DFT results

low-density a-InGaZnO4 model with ρ = 4.75 g·cm⁻³, O atom (bonded to 2 Ga and 1 Zn; 2.79 Å from the defect) at an O vacancy holding one H (charge +1; as H on metal; the missing O was bonded to 2 In and 1 Ga; nearest metals Ga at 1.7 Å, In at 2.0 Å, In at 2.4 Å, Ga at 3.3 Å and Zn at 3.8 Å) by LAK on r2SCAN geometries (remark: such values missed their lab check; a learned potential made the glass) → ¹⁷O C_Q 5.09 MHz
[Cr(NH3)5(H2O)]³⁺ complex in water, octahedral, S = 3/2 by ωB97M-V/SMD//B3LYP-D4 with no outer waters → lowest Wiberg bond order from Cr to ammonia 0.38, highest Wiberg bond order from Cr to ammonia 0.42, WBI for the Cr–O_water bond 0.30
gaseous TeOF3, name: trifluorooxotellurium by binary-encounter-Bethe (BEB) theory on Hartree-Fock orbitals with an ωB97M-V threshold (remark: not checked against measurements) → σ_max (total electron-impact ionization) 7.17 Å², electron impact energy at maximum σ_ion 111 eV
surface reaction NO(ads) → N(ads) + O(ads) on Al/Co-terminated CoAl(110) by harmonic transition-state theory on optB88-vdW//rev-vdW-DF2 (remark: the same calculation in rev-vdW-DF2 missed its lab check on barriers) → log10 of the forward rate coefficient in s⁻¹ at 200 °C 10.3, log10 of the forward rate coefficient in s⁻¹ at 300 °C 10.7, log10 of the forward rate coefficient in s⁻¹ at 400 °C 11.0, lg(k_rev/s⁻¹) at 300 °C, site-normalised, unit coverages -9.5
bixbyite In2O3 (space group Ia-3, cubic), nearest-neighbor N_O–N_O pair, most stable geometry for each charge state by HSE06 (remark: the supercell may bias an open shell's anisotropy; not checked against measurements) → formation enthalpy change ΔHf of the defect (q = +1, EF = E_VBM) at -1.5% hydrostatic volumetric strain 63 meV, strain-induced change in formation energy of the defect in charge state +1 with the Fermi level at the valence band maximum, most favourable orientation, (001) biaxial strain of -2% -76 meV, E_form(ε = -1%) − E_form(ε = 0), uniaxial σ ∥ [110], q = +1, EF = EV, lowest-energy orientation -57 meV, E_form(ε = +1%) − E_form(ε = 0), uniaxial σ ∥ [110], q = +1, EF = EV, lowest-energy orientation -38 meV
AlN (space group P63mc), Ga on Al's site at the threading screw (c-type) dislocation, Burgers vector [0001], line along [0001], lowest core structure found, one defect per 10.0 Å of line by r2SCAN (remark: this method missed its lab check in Si) → segregation energy to the dislocation for charge state 0, sign chosen so that positive means attraction 0.29 eV
hydroxylated monoclinic (-111) HfO2 with surface densities of 2.3 × 10¹⁴ cm⁻² terminal OH, 2.3 × 10¹⁴ cm⁻² bridging OH and 2.3 × 10¹⁴ cm⁻² H2O, surface O atom (bonded to 3 Hf; 2.2 Å below the surface's top heavy atom; one of 6 alike) by HSE06 ΔSCF on r2SCAN+rVV10 geometries (remark: its lab check passed, but had no case like this) → O 1s core ionization energy (vacuum-level reference, calibrated using one measured peak) 534.27 eV, oxygen 1s core-electron binding energy shift (ΔCEBE) from the same level in the substrate -0.46 eV
one In atom on ideal, vacancy-free freestanding monolayer graphene, at the site where it adsorbs by r2SCAN+rVV10 (remark: this method missed its lab check) → out-of-plane distance from the centre plane of the sheet 2.39 Å
clean α-Al2O3(0001), surface Al atom (bonded to 5 O; 1.5 Å below the adsorbate-free surface's top heavy atom) beside reacted SiHMe3 (split into C2H7Si (on Al and O) and CH3 (on Al)), at a coverage of 0.73/nm² by r2SCAN on r2SCAN+rVV10 geometries (remark: other products may be lower) → Bader atomic charge q(Al) in the electronic ground state 2.51 e, net Bader charge of the core-ionized aluminum atom, core-hole charge included 2.95 e
amorphous phase of In-Ga-Zn-O with 4:2:3 cation stoichiometry, O atom (bonded to 4 In; 3.06 Å from the defect) at an O vacancy holding two H (charge +2; as one H on metal and a hydroxyl; the missing O was bonded to 3 In; nearest metals In at 2.1 Å, In at 2.5 Å, Zn at 2.8 Å, In at 2.9 Å and Zn at 3.4 Å) by HSE06 on r2SCAN geometries (remark: such values missed their lab check; a learned potential made the glass) → ¹⁷O C_Q 2.24 MHz
wurtzite GaN with Hf on 6.25% of the cation sites and compensating vacancies on 2.08% of the cation sites, stress-free, one quasi-random Ga44Hf3N48 cell, uniform polarization reversal through the layered hexagonal structure by LDA (remark: not checked against measurements) → polarization switching barrier 375.8 meV per formula unit, energy offset of the reversed-polarization state from the starting state, without dopant migration 2.2 meV per formula unit, c-axis spontaneous polarization, half the polarization change on switching 130.5 μC/cm2
zircon-type HfSiO4, Cu_i center, at the global minimum of its migration energy profile by PBEsol (remark: not checked against measurements) → relaxation volume ΔV_rel of the +2 charge state, Fermi energy at the valence band edge 7.8 Å³, relaxation volume ΔV_rel of the +2 charge state, Fermi energy at the conduction band edge 15.2 Å³
isolated neutral He–Hf diatomic system, energetically lowest electronic state obtained by scalar-relativistic r2SCAN → energy of the HOMO with the atoms 2.4 Å apart -3.71 eV, energy of the HOMO with the atoms 2.6 Å apart -3.68 eV, energy of the HOMO with the atoms 2.8 Å apart -3.67 eV, energy of the HOMO with the atoms 3 Å apart -3.69 eV, energy of the HOMO with the atoms 3.25 Å apart -3.72 eV
H-terminated Si0.5Ge0.5(100)-(2×1) (one H per dimer atom), surface Si atom (bonded to H and 2 Ge, and to F of the adsorbate; 0.1 Å above the adsorbate-free surface's top heavy atom) beside reacted XeF2 (split into Xe (with no bond to the surface), F (on Si) and F (on Ge)), at a coverage of 0.82/nm² by r2SCAN ΔSCF on r2SCAN+rVV10 geometries (remark: its lab check passed, but had no case like this; one random arrangement of the alloy; other products may be lower) → BE(Si 2p3/2) relative to E_vac of the surface prior to adsorption (single-line experimental calibration) 105.34 eV, silicon 2p3/2 core-electron binding energy shift (ΔCEBE) from the same level in the substrate 1.38 eV, Si 2p3/2 XPS shift due to initial-state effects, measured from the substrate's own peak 0.70 eV, final-state relaxation term in BE(Si 2p3/2) − BE(substrate Si 2p3/2) 0.68 eV
initially bare α-quartz SiO2(0001), closed by siloxane bridges, after replacing 3.5 O per nm² by 2 F each, 1.44 nm² cell by HSE06//r2SCAN+rVV10 (remark: a rebuilt layer, which a real surface needn't reach) → valence band edge of the top half of the slab, referenced to the vacuum level -10.37 eV, LUMO energy of the top half of the slab with respect to the vacuum level -1.96 eV
otherwise H-covered 4H-SiC(000-1) with bilayer steps, reaction B(CH3)3(g) → B(CH3)2* + CH3* (dissociative adsorption) at two neighbouring atoms of a step's edge (bare Si and bare Si), 2.62 nm² cell by transition-state theory on ωB97M-V//r2SCAN+rVV10 (remark: r2SCAN+rVV10 missed its lab check on barriers; a spin crossing wasn't calculated) → log10 of the rate constant in s⁻¹ from the adsorbed state at 1100 °C 12.5, log10 of the rate constant in s⁻¹ from the adsorbed state at 1350 °C 12.6
amorphous In-Zn mixed oxide with a molar In-to-Zn ratio of 1:5, Zn atom (bonded to 4 O at 1.91 to 2.11 Å) (the higher in coupling of 2 such), melt-quench model no. 2, without defects by r2SCAN with semicore states (remark: such values missed their lab check; a learned potential made the glass; the sign means little, as η is near 1) → nuclear quadrupole coupling constant C_Q of ⁶⁷Zn -19.8 MHz
P at the bcc Mo Σ5 (310)[001] symmetric tilt GB, one solute per 0.78 nm² of boundary area by PBEsol (remark: only its sign in r2SCAN was checked against measurements) → Rice-Wang ΔW_sep per solute, most favorable free-surface site on either side of the fracture (< 0 embrittling) -1.46 eV
gas-phase reaction Si(nPr)Cl3 + H2O → Si(nPr)Cl2(OH) + HCl by PBE0-D3(BJ) → imaginary frequency of the transition state (absolute value) 213 cm⁻¹, transition-state O-H bond length (bond being broken) 1.047 Å, transition-state Si-Cl bond length (bond being broken) 2.567 Å, r‡(Cl···H), forming 1.778 Å, r‡(Si···O), forming 1.791 Å
the gas-phase dissociative electron attachment e⁻ + HfF2(NH3) → HfF2⁻ + NH3 by ωB97M-V//ωB97X-D3(BJ) (remark: not checked against measurements; the spin-orbit correction may lower a closed shell slightly too much) → thermochemical threshold at 0 K 0.06 eV
amorphous phase of In-Ga-Zn-O with 2:2:1 cation stoichiometry, O atom (bonded to 1 In and 3 Ga at 1.90 to 2.29 Å), melt-quench model no. 5, without defects by HSE06 on r2SCAN geometries (remark: such values missed their lab check; a learned potential made the glass) → ¹⁷O C_Q -1.58 MHz
Mo monomer on W(110) with a quarter of the first-layer atoms replaced by Sn by RPBE (remark: the same calculation in r2SCAN+rVV10 missed its lab check on metal adatoms; the added element's arrangement is assumed) → atomic adsorption energy with respect to the isolated atom (negative means binding) -4.209 eV
an extra Sc atom in amorphous SiO2, charge +1, Fermi level at mid-gap, mean over cells' lowest sites by PBEsol on r2SCAN geometries (remark: not checked against measurements; a learned potential made the glass) → solution energy relative to bulk Sc -0.83 eV, solution energy relative to an isolated Sc atom -5.36 eV
N(Ga)2(Al) dangling-bond defect near the interfaces of Si3N4 with the polar faces of Al0.25Ga0.75N, 0.8 Å into the Al0.25Ga0.75N from interface 2, the N face, (000-1), of Al0.25Ga0.75N against Si3N4, total charge +1, reaction: N-H + H on an anion → bare N + H2 by r2SCAN (remark: one path at one site in one model; an end point may not be fully relaxed; the path dips below its start; more than one step, with one saddle converged; a lower spin state wasn't relaxed; only H's modes are counted; not checked against measurements) → forward-barrier shift from zero-point motion with hydrogen -0.317 eV, ZPE(TS) − ZPE(initial state), D isotope -0.224 eV, ΔE_ZPE,rev (H) -0.069 eV, change in reverse barrier height due to zero-point energy, D case -0.048 eV, ZPE correction to the reaction energy (H) -0.248 eV, reaction ZPE change, products minus reactants, with D -0.176 eV